First-principles data

* the reaction CH3CH2OH* → CH3CHOH* + H* on Mo(110) precovered with 2.3 (EtCp) per nm², 1.75 nm² cell: r2SCAN+rVV10//rev-vdW-DF2 (remark: not checked against measurements) reaction energy at infinite separation of the adsorbed species -0.71 eV
* otherwise uncovered Si0.5Ge0.5(001)-2×1, commensurate with the silicon lattice at −2.0% strain, reaction BCl* → B* + Cl* (decomposition of an adsorbed fragment; the group's Cl moves to a surface Ge atom that is bonded to its site) bridging neighbouring atoms of two dimers in one row (Si and Si), A = 2.36 nm² per surface cell: HSE06-D3(BJ)//r2SCAN+rVV10 (remark: not checked against measurements; one random arrangement of the alloy; the reference surface relaxed to a lower form) energy of reaction to the product, lowest-energy site found 0.46 eV
* *Hf(NH2)Br4 → *Hf(NH)Br4 + *H on the Hf/N-terminated HfN(100) facet: rev-vdW-DF2 (remark: this method puts whole depositions too far uphill) reaction energy at infinite separation of the adsorbed species -0.20 eV
* β-Si3N4(0001) (NH2: 6.0/nm², NH: 6.0/nm²), reaction N-H* + N-B(NH2)2* → (N)2B(NH2)* + NH3 (condensation; following N-H* + BCl3 → N-BCl2* + HCl and then N-BCl2* + NH3 → N-BCl(NH2)* + HCl and then N-BCl(NH2)* + NH3 → N-B(NH2)2* + HCl; the grafted B is bonded to one NH of the surface), in-plane supercell area of 1.50 nm²: HSE06-D3(BJ)//r2SCAN+rVV10 (remark: not checked against measurements) reaction energy to the separated products 1.05 eV, energy of reaction to the adsorbed products, without desorption 1.14 eV